O vacancy close to the SiO$_{2}$/GaN interface for the two polar orientations of GaN, 2.5 Å into the amorphous SiO2 from interface 1, the Ga face, (0001), of GaN against SiO2 / TASK (remark: one site in one model; a metastable level in HSE06; the defect moves or rebonds away from this site; the same calculation in HSE06 missed its lab check) / E(+2/+1) − E$_{V}$, with E$_{V}$ of GaN 2.04 eV
Si dangling bond with three N back-bonds where As replaces the Si, near the Si$_{3}$N$_{4}$/GaN interface on the polar faces, 5.1 Å into the amorphous Si3N4 from interface 2, the N face, (000-1), of GaN against Si3N4 / r2SCAN (remark: one site in one model; the same calculation in HSE06 missed its lab check) / E(0/-1) − E$_{V}$, with E$_{V}$ of GaN 2.08 eV